Computed values

(101) surface of α-cristobalite SiO2 with 4.9 Q³ silanols/nm², band of the Si-O stretch of O bonded to Hf and Si (mixed with the Hf-O stretch of O bonded to Hf and Si; one mode per cell) at the reacting site before the step Hf-O-H* + SiMe3(NMe2) → Hf-O-SiMe3* + HNMe2 (earlier: HfCl4 binds at O-H and loses Cl as HCl, then H2O replaces the grafted group's Cl with OH, releasing HCl (three times)), cell area 1.6 nm² by r²SCAN+rVV10 → average bond length for the stretching mode 1.608 Å, k_∥ (Cartesian, interatomic, along the bond) 26.6 eV/Å², weight of the assigned motion in the band 52 %